Task: estimate the rev-vdW-DF2 result for the band of the twist of CH2 bonded to C and N (mixed with the wag of CH2 bonded to C and N; the higher in wavenumber of 2 such; one mode per cell) at the reacting site before the step O-SiH2(NEt2)* + H2O → O-SiH2(OH)* + HNEt2 (earlier: SiH2(NEt2)2 binds at O-H and loses NEt2 as HNEt2) on amorphous InGaZnO4 surface with 6.9 OH groups per nm² (1.2 nm² cell) (remark: not checked against measurements; one small patch, and a learned potential made the glass).
Answer: IR intensity per cell with the field normal to the surface 0.2 km/mol

Task: estimate the DFT (r2SCAN) result for the Ti_Si point defect near the Si4O5N2/Si(001) interface (3.1 Å into the Si from interface 1) (remark: one site in one model).
Answer: (0/-1) charge transition level above the Si VBM 0.76 eV

Q: What does r2SCAN on HSE06 geometries give for N on O's site next to Sn on Ga's site in β-Ga2O3 (C2/m) (charge +1, spin 1/2, on the Ga site with 6 O at a mean 2.00 Å and the O site with 3 Ga at a mean 1.87 Å, about Cs symmetry, nucleus: Ga with 6 O at 1.93 to 2.09 Å, 3.42 Å from the atom with the most spin)?
A: The nuclear quadrupole coupling constant (NQCC) of gallium-69 is 9.40 MHz and the Voronoi spin population of the atom is -0.001 electrons.

Task: estimate the DFT-LDA result for SrTiO3 (perovskite, 8 f.u. cell, 1 Ca in place of Sr) (stress-free, space group P-4m2, pseudocubic axes a ≤ b ≤ c) (remark: not checked against measurements; the perovskite cell's tilts and polarity may come from its cation order).
Answer: average cation–anion–cation bond angle between linked octahedra 167.4 deg

Task: estimate the r2SCAN+rVV10 result for the band of the O-H stretch of weakly hydrogen-bonded OH bonded to Si (one mode per cell) at the reacting site before the step O-H* + (O)2Hf(C5H5)(NMe2)* → (O)3Hf(C5H5)* + HNMe2 (earlier: HfCp(NMe2)3 binds at O-H and loses NMe2 as HNMe2, then the grafted group loses NMe2 as HNMe2 to another O-H) on amorphous SiO2 surface with 4.1 OH groups per nm² (1.5 nm² cell) (remark: one small patch, and a learned potential made the glass).
Answer: avg. bond length (stretching bonds) 0.965 Å, Cartesian IFC between the bonded atoms in the bond direction 48.3 eV/Å² and H···O hydrogen bond distance 2.50 Å

Q: What does DFT (r2SCAN) give for Cu segregated at the Σ5 (310)[001] symmetric tilt grain boundary in bcc W (most stable interstitial site, one solute atom per 0.79 nm²) (remark: this method missed its lab check)?
A: The E_seg relative to a substitutional site in bulk W (negative if bound) is -0.69 eV.

Q: What does G0W0@ωB97X-D3(BJ)//ωB97X-D3(BJ) give for gaseous BCl2(OiPr) (name: dichloro(isopropoxy)borane)?
A: The ionisation energy of occupied level 7, counted from the highest, degenerate levels grouped is 13.3 eV, the ionisation energy of occupied level 8, counted from the highest, degenerate levels grouped is 13.9 eV, the ionisation energy of occupied level 9, counted from the highest, degenerate levels grouped is 14.3 eV, the ionisation energy of occupied level 10, counted from the highest, degenerate levels grouped is 14.4 eV, the ionisation energy of occupied level 11, counted from the highest, degenerate levels grouped is 15.0 eV and the ionisation energy of occupied level 12, counted from the highest, degenerate levels grouped is 15.8 eV.

Task: estimate the rev-vdW-DF2 result for SiHCl2 on Si-terminated tetragonal WSi2(112) with 14.5 preadsorbed F atoms per nm² (1.24 nm² cell) (remark: this method missed its lab check on clean surfaces; the surface itself rearranges; the layer rearranges into a higher form than its reference, and a lower one may exist; the layer has a lower arrangement that the search missed; may include a further rebuilding of the surface).
Answer: formation energy referenced to gas-phase HCl, SiH4 and H2 -1.76 eV

Task: estimate the r2SCAN on HSE06 geometries result for the Sn_C-O_C associate in C (Fd-3m, no. 227) (charge -1, spin 1/2, about C1 symmetry, nucleus: C with 4 C at 1.52 to 1.55 Å, 2.28 Å from the atom with the most spin).
Answer: Voronoi spin population of the atom 0.046 electrons

Q: What does rev-vdW-DF2 give for one Na atom adsorbed on bare NiSi(010) (Pnma, b < a and b < c) (remark: the same calculation in r2SCAN+rVV10 missed its lab check on metal adatoms; the thin slab distorts; the surface is metastable, as it has a lower form)?
A: The energy of adsorption from the free atom (negative for stable adsorption) is -2.169 eV.

Task: estimate the r2SCAN+rVV10 result for Ti adatom on α-Al2O3(0001)–OH with 15.3 bridging OH/nm², single-adatom limit (including any reaction with the surface) (remark: this method missed its lab check; includes the adatoms' reaction with the surface's H; it reacts with the surface, and a lower structure may well be missing).
Answer: adatom adsorption energy vs. free atom, sign chosen so that positive means bound 6.21 eV

Task: estimate the LAK + Landauer transport result for the hcp Ru(0001) / 4 atomic planes of bcc Nb(110) / hcp Ru(0001) junction (listed from the bottom up, matched at 11:9:11 surface cells, strained by up to 0.2%, each crystal's close-packed rows turned from the last one's by 5° then 5°) (remark: the same calculation in r2SCAN missed its lab check on sharp joins of pure metals; an idealized interface).
Answer: specific resistance 1.36 fΩ m², average probability of electron reflection 69.7 % and Landauer conductance per unit cross-sectional area 0.5138 ×10¹⁵ S/m²

Task: estimate the LC-ωPBE-D3(BJ)/SMD//B3LYP-D4 with no outer waters result for the aqueous conversion of [Ce(SO4)(OH)(H2O)7]⁺ (tricapped trigonal prismatic, singlet, ligand bound by 1 sulfuryl O) to [Ce(SO4)(OH)(H2O)6]⁺ (dodecahedral, singlet, ligand bound by 1 sulfuryl O) (balanced by liquid water; ligand, in any protonation state: sulfate) (remark: not checked against measurements).
Answer: standard Gibbs free energy change at 25 °C -17.9 kJ mol⁻¹

Task: estimate the r2SCAN+rVV10 result for one N2 molecule in SnO2 with an amorphous structure (at one cell's lowest site, centred 1.88 Å from the nearest atom of the undisturbed glass, closest contact N to O 2.39 Å, at rest) (remark: a learned potential made the glass; for the intact gas, which may also react with the glass).
Answer: q_Bader(molecule) -0.13 e, intramolecular bond length 1.111 Å, largest atomic displacement u_max (glass atoms only) 0.59 Å and strain energy of the glass network 0.74 eV

Task: estimate the r2SCAN with semicore states result for an O atom (bonded to 3 Ga at 1.87 to 1.95 Å) in amorphous gallium zinc oxide with an atomic Ga:Zn ratio of 2:1 (defect-free, quenched sample 4) (remark: such values missed their lab check; a learned potential made the glass).
Answer: ¹⁷O NMR quadrupolar coupling parameter C_Q 6.38 MHz

Task: estimate the r2SCAN with HSE06 band edges result for Sr_Al in luzonite Ga0.75Al0.25As (an ordered alloy, with the pure elements as reservoirs) (remark: a lower state may be missing; not converged with the cell's size; not checked against measurements).
Answer: defect formation energy at mid-gap 1.39 eV and lowest-formation-energy charge state at midgap -1 e

Q: What does PBEsol ΔSCF on r2SCAN+rVV10 geometries give for a C atom (bonded to H, 2 C and Co; one of 3 alike) of intact adsorbed CoCp2 on clean (110) surface of molybdenum (coverage 0.89 per nm²) (remark: its lab check passed, but had no case like this; partly dissociated, with a bond stretched by over 18%)?
A: The C 1s core-level binding energy relative to EF (calibrated against one experimental peak) is 284.20 eV.

Task: estimate the hybrid DFT (HSE06) result for the V_N-S_N associate in BN (F-43m, no. 216) (charge +1, spin 1/2, about Cs symmetry, nucleus: B with 4 N at 1.55 to 1.56 Å, 2.48 Å from the atom with the most spin, mean of 3 alike) (remark: a lower, rearranged state exists; in a test radical the isotropic part was over 25% off the all-electron value).
Answer: smallest-magnitude principal value of the ¹¹B hyperfine tensor 7.12 MHz, intermediate-magnitude principal value of A(¹¹B) 7.36 MHz, largest-magnitude principal value of the ¹¹B hyperfine tensor 10.4 MHz and core polarisation term of the ¹¹B isotropic HFCC -0.63 MHz

Q: What does optB88-vdW//rev-vdW-DF2 give for H2* → 2 H* over MeCp-covered Rh(111) at a MeCp density of 2.5 nm⁻² (1.57 nm² cell) (remark: not checked against measurements; an adsorbed state may be short-lived; only a state on top of the layer, and a chemisorbed one may have been missed; it may split as it lands)?
A: The reaction energy relative to isolated adsorbed species, without coadsorbate interactions is -0.61 eV.

Q: What does rev-vdW-DF2//r2SCAN+rVV10 give for the etch step (*Ge)(*GeH)2GeH + I(g) → (*Ge)(*GeH)2Ge• + HI(g) (I• taking H) on Ge(110) with a monolayer of H (one on each outermost Ge atom) (1.36 nm² cell) (remark: not checked against measurements; without the halogen atom's spin-orbit coupling)?
A: The adsorption energy ΔE_ads of the unreacted species (more negative = more strongly bound) is -0.82 eV and the relative energy of the separated products (separated reactants = 0) is -0.39 eV.

Task: estimate the DD-PBE0 on HSE06 geometries result for the Li_i-Pt_Si associate in c-Si (charge 0, spin 1/2, about C1 symmetry, nucleus: Si with 4 Si at 2.34 to 2.36 Å, 3.81 Å from the atom with the most spin) (remark: the ground state is unsure; the isotropic part lacks core polarization).
Answer: isotropic hyperfine constant a(²⁹Si) -25.2 MHz and b(²⁹Si) (A∥ = a + 2b) -3.91 MHz

Task: estimate the HSE06 on r2SCAN geometries result for a Ga atom (bonded to 5 O; 3.49 Å from the defect) at interstitial H (charge +1; as a hydroxyl; nearest metals Zn at 2.4 Å, Ga at 2.5 Å, In at 2.7 Å, Zn at 2.8 Å and Zn at 2.9 Å) in amorphous In-Ga-Zn oxide (In:Ga:Zn = 1:2:1) (remark: such values missed their lab check; a learned potential made the glass; the sign means little, as η is near 1).
Answer: ⁷¹Ga C_Q -14.3 MHz

Task: estimate the DFT-LDA result for an antiparallel bilayer of GaSe-type AlSe on HfSe2 in AbC BaaB stacking (sites lettered from the bottom, anions in capitals, strained to a common lattice) (remark: not checked against measurements).
Answer: valence band edge referenced to the upper vacuum level -5.586 eV and CB edge position vs. top vacuum level -5.272 eV

Task: estimate the HSE06 on r2SCAN geometries result for an O atom (bonded to 1 In and 3 Ga; 2.75 Å from the defect) at an O vacancy holding two H (charge +2; as one H on metal and a hydroxyl; the missing O was bonded to 2 In and 1 Ga; nearest metals Ga at 1.9 Å, In at 2.7 Å, Ga at 3.0 Å, Ga at 3.2 Å and In at 3.4 Å) in amorphous indium gallium oxide with an atomic In:Ga ratio of 1:2 (remark: such values missed their lab check; a learned potential made the glass).
Answer: ¹⁷O NMR quadrupolar coupling parameter C_Q 2.27 MHz